DFT results

| Formula | Space group | Functional | Theoretical widest gap in the density of states around EF [eV] | Theoretical E_LUMO − E_HOMO [eV] |
|---|---|---|---|---|
| S10Sn2Ti2Zr | P3m1, trigonal | r2SCAN+D3(BJ) | 0.676 | 0.676 |